Calculated properties

crystal	space group	method	volume [Å³ per atom]
BaHfS2Sb2	P4mm	DFT (PBE)	26.1